orthorhombic ZrFeH₂ (Cmmm) / DFT (PBEsol) / V/N: 8.6 Å³ per atom